Simulation summary

At the RPBE level, NiAl (nickel monoaluminide) in No. 221 (in shear on (110) along [1-10], other stresses relaxed) (remark: the same calculation in r2SCAN missed its lab check; in r2SCAN an instability sets in before the peak) shows a theoretical strength in shear τ$_{th}$ (first local maximum of the Cauchy stress) of 17.5 GPa.

According to LAK on r²SCAN geometries, an O atom (bonded to 2 In and 2 Zn; 2.77 Å from the defect) at interstitial H (charge -1; as H on metal; nearest metals Zn at 1.6 Å, Zn at 1.7 Å, In at 2.9 Å, In at 3.3 Å and Zn at 3.6 Å) in amorphous In-Zn oxide (In:Zn = 2:1) (remark: such values missed their lab check; a learned potential made the glass; usually not the lowest form at this charge; includes a lasting rearrangement of the glass) has a C_Q(¹⁷O) of -1.74 MHz.

At the PBEsol on HSE06 geometries level, substitutional Ga on the Sn site next to substitutional Ga on the Sn site in rutile tin dioxide in No. 136 (charge -1, spin 1/2, about Cs symmetry) shows a total spin population on the Ga atoms of -0.01 electrons, a total spin population on the O atoms of 1.03 electrons and a total spin population on the Sn atoms of -0.02 electrons.

According to ωB97M-V/SMD//B3LYP-D4, the aqueous reaction H10F2N4Si4 (SMILES F[Si]1(F)N[SiH2]N[SiH2]N[SiH2]N1) + H3PO4 → SiF2(OP(O)(OH)2)(NHSiH2NHSiH2NHSiH2NH2) (undissociated molecules at 1 mol/L in pure water, no explicit solvent) (remark: checked against only a few measurements) has a free energy of reaction ΔG$_{r}$ (T = 25 °C) of -36.3 kJ mol⁻¹ and an electronic energy change of the reaction of -99.2 kJ mol⁻¹.

According to RPBE at r²SCAN's lattice, F on O's site next to a vacancy of Si in Si2N2O in Cmc21 (charge -1, C1 symmetry) has a F–Si bond length at the defect of 1.602 Å.

According to RPBE on r²SCAN+rVV10 geometries, one Ga atom on substrate-free monolayer 1H-WSe$_{2}$ with an isolated O_Se point defect in the top Se sublayer (remark: not checked against measurements) has an E$_{b}$(top→bottom) through the sheet, referenced to the landing site of 3.95 eV and a ΔE‡ for upward passage through the sheet, relative to the landing site on the lower face of 3.66 eV.

According to r2SCAN, an In atom (bonded to 6 O; 3.89 Å from the defect) at an O vacancy (charge +2; the missing O was bonded to 1 Ga and 3 Zn; nearest metals Zn at 2.4 Å, Zn at 2.5 Å, Zn at 2.6 Å, Ga at 2.7 Å and In at 3.1 Å) in a-InGaZnO (In:Ga:Zn = 3:2:1) (remark: such values missed their lab check, which had only other elements; a learned potential made the glass) has a ¹¹⁵In quadrupolar coupling constant C_Q of 216 MHz and an asymmetry parameter η of the electric field gradient tensor of 0.52.

At the r2SCAN level, a Zn atom (bonded to 4 O; 3.50 Å from the defect) at an O vacancy (charge +2; the missing O was bonded to 2 In and 2 Zn; nearest metals In at 2.2 Å, Zn at 2.2 Å, In at 2.4 Å, Zn at 2.5 Å and Zn at 3.2 Å) in amorphous In-Zn-O with In:Zn = 1:5 (remark: not checked against measurements; a learned potential made the glass; the structure isn't a minimum in HSE06; without the cell's charged background, about 0.2 eV higher per unit of positive charge; with the core hole its sign may differ) shows an initial-state chemical shift of the Zn 1s binding energy from its mean in the defect-free film of -0.02 eV and a Zn 1s binding energy shift in the initial-state approximation, relative to the same atom without the defect of 0.23 eV.

At the r2SCAN level, a Zn atom (with a share of the trapped electrons; neighbours O at 1.98, 2.05 and 2.15 Å; nearest metal Zn at 2.45 Å; 4.13 Å from the defect) at interstitial H (charge -1; as a hydroxyl; nearest metals Zn at 2.3 Å, Ga at 2.4 Å, Ga at 2.5 Å, Zn at 2.6 Å and Ga at 3.3 Å) in amorphous Ga-Zn-O with Ga:Zn = 2:1 (remark: such values missed their lab check; a learned potential made the glass; it may ionize in a larger cell; metals trap two of the electrons) shows a C_Q(⁶⁷Zn) of 17.6 MHz and an asymmetry parameter η of the electric field gradient tensor of 0.89.

At the PBEsol on r²SCAN+rVV10 geometries level, a Pca2_1 Hf$_{0.5}$Zr$_{0.5}$O$_{2}$(111) ferroelectric capacitor with Ir(111) electrodes under short-circuit boundary conditions (6 cation planes thick, ordered alloy, fcc Ir strained to fit the film, abrupt single-domain model, polarization counted from cubic fluorite, with 1/2 O added and 1/2 H added for each outermost cation at its top interface) (remark: not checked against measurements; such voltages were far off in lab checks, mostly with the wrong sign) shows a built-in bias from the top-minus-bottom electron barrier difference at zero electric displacement of 0.38 V.

At the DD-PBE0 on HSE06 geometries level, substitutional Fe on the Zr site in monoclinic zirconia in No. 14 (charge -2, spin 2, about C1 symmetry, nucleus: O with 3 Zr at 2.11 to 2.21 Å and 1 Fe at 2.24 Å, 2.24 Å from the atom with the most spin, mean of 2 alike) shows a Fermi contact hyperfine coupling a$_{iso}$ of ¹⁷O of -7.12 MHz, an anisotropic ¹⁷O hyperfine coupling constant b (A∥ = a + 2b) of -1.31 MHz, a nuclear quadrupole coupling constant of ¹⁷O of -0.70 MHz and a site spin magnetisation (Voronoi-cell integration) of 0.027 electrons.

According to PBEsol on HSE06 geometries, substitutional Zr on the Al site next to H in an interstitial position in α-alumina in No. 167 (charge +1, spin 1/2, about C1 symmetry, nucleus: Zr with 1 H at 1.93 Å and 6 O at 1.99 to 2.14 Å, part of the defect, 1.93 Å from the atom with the most spin) (remark: this charge is never the stable one; the isotropic part is numerically unsure by about 3 MHz; the isotropic part lacks core polarization) has an isotropic ⁹¹Zr HFCC of -43.9 MHz.

According to r²SCAN+rVV10 on rev-vdW-DF2 geometries, an ordered monolayer of the phosphonic acid C8H19O3P (R-PO(OH)2 → RPO3* + H2, R = octyl) on (111) face of bare iridium (remark: not checked against measurements; a thicker slab probably binds a little more strongly; a small difference, which magnifies errors) has a differential reaction energy per molecule from 3.93 to 4.49 molecules/nm² (negative = favorable) of -2.3 eV and a differential reaction energy per molecule from 4.49 to 5.24 molecules/nm² (negative = favorable) of -1.5 eV.

According to rev-vdW-DF2 on r²SCAN+rVV10 geometries, the reaction Te-O + NH3 → Te-NH2 + H-O of one molecule with one Te-O bond in amorphous TeO2 (at one 1.95 Å bond picked for a low transition state, with the attacked Te bonded to 4 O, and the leaving O to 2 Te at an angle of 134° to the bond) (remark: the same calculation in r2SCAN+rVV10 missed its lab check on reaction energies; a learned potential made the glass; other bonds change too) has a ΔE$_{rxn}$ (vs. free molecule + empty glass, negative = favourable) of 0.30 eV.

At the r²SCAN ΔSCF on r²SCAN+rVV10 geometries level, an O atom (in C9H24N3O3Zr; bonded to 2 O) of the adsorbed product of the step O-Zr(NEtMe)3* + O3 → O-Zr(NEtMe)2(NMeCHMe-OOOH)* (earlier: Zr(NEtMe)4 binds at O-H and loses NEtMe as HNEtMe) on α-cristobalite SiO2(101) with 4.9 single silanols per nm² (coverage 0.61 per nm²) (remark: its lab check passed, but had no case like this; the product may have lower forms) shows an O 1s CLS in the initial-state approximation, relative to the substrate peak of 3.19 eV.

At the RPBE on r²SCAN geometries level, substitutional Cr on the Si site in Ti$_{3}$SiC$_{2}$ (titanium silicon carbide) in No. 194 shows a Cr site moment, m(Cr) of 2.55 μ_B.

According to LC-ωPBE-D3(BJ)/SMD//B3LYP-D4, the solution-phase reaction HBr + Cd(OH)(SeH)(H$_{2}$O)$_{2}$ → CdBr(OH)(H$_{2}$O)$_{2}$ + SeH$_{2}$ (solvent: water) (undissociated molecules at 1 mol/L in pure water, no explicit solvent) (remark: checked against only a few measurements) has a free energy of reaction ΔG$_{r}$ (T = 25 °C) of -46.6 kJ mol⁻¹.

According to harmonic transition-state theory on RPBE//rev-vdW-DF2, the reaction Ni(CH2CHCH2)(Cp)* → Ni(cyclo[CCHCHCHCH])(CH2CHCH2)* + H* on Ni/Si-terminated NiSi(010) (axes b < a < c) (remark: the barrier may be far too high, as the path may not begin at the reactant's lowest pose) has a log10 of the forward rate constant in s⁻¹ at 200 °C of 5.1, a log10 of the forward rate constant in s⁻¹ at 300 °C of 6.6, a log10 of the forward rate constant in s⁻¹ at 400 °C of 7.6 and a reactive sticking coefficient at 300 °C (log10) of -7.3.

At the PBEsol (partly with r²SCAN force constants) + T-matrix level, Ag on C's site in 3C-SiC in F-43m (charge +3) (remark: not checked against measurements; the defect's scattering is probably a little low; a charged defect's resonance can depend on the cell's size; from a small supercell, whose images affect the defect strongly) shows a lowest resonant phonon-scattering frequency, sharp or broad, from the scattering phase shifts of 2.0 THz.

According to HSE06 ΔSCF on r²SCAN geometries, substitutional C on the O site next to Cu in an interstitial position in baddeleyite-type hafnium oxide (charge -1, on the O site with 4 Hf at 2.14 to 2.25 Å, atom: Hf with 6 O at 2.10 to 2.38 Å, 1 C at 2.16 Å and 1 Cu at 2.57 Å, 2.2 Å from the defect) (remark: such values missed their lab check, which had only other elements; the frozen core may make Hf's shifts 10 to 20% too large) has a ΔBE(Hf 4f) vs. defect-free bulk of -1.25 eV.

At the r²SCAN-D4//ωB97X-D3(BJ) level, the reactant-side complex (gas-phase ligand exchange, MoI$_{4}$ + SiH$_{3}$N(CH$_{3}$)$_{2}$ → Mo(N(CH$_{3}$)$_{2}$)I3 + SiH$_{3}$I) (triplet) (remark: not checked against measurements) shows an enthalpy change from the free reactants at 298 K of -32.7 kJ mol⁻¹.

According to RPBE, Co replacing Si at the (112)[1$\bar{1}$0] STGB in C11b WSi$_{2}$ (one solute atom per 0.82 nm²) (remark: not checked against measurements) has a ΔW$_{sep}$ per solute atom (Rice-Wang), as-cleaved solute site, negative for embrittlement of 0.66 eV.

At the r²SCAN+rVV10 level, an O atom (bonded to C, and to Ti of the surface; one of 2 alike) of intact adsorbed RuCpEt(CO)2 on bare TiN(100) (coverage 0.86 per nm²) shows a r(O-C) of 1.23 Å, an adsorbate–substrate bond distance d(O–Ti) of 2.13 Å and a height above the topmost non-hydrogen atom of the adsorbate-free surface of 2.1 Å.

According to r2SCAN, interstitial C (C$_\text{i}$) diffusion in Re (rhenium) in No. 194 (at the highest saddle for diffusion in three dimensions, C next to 4 Re) has a closest C-Re contact of 1.87 Å, a C offset from the nearest ideal Re position of 1.45 Å and a C hop length of 1.37 Å.